formula  space group  method  remark  theoretical band gap [eV]
Nd3S2Br5  Pnma  HSE06  4f levels left out  3.90
AgBrF5  P-1  HSE06  -  2.47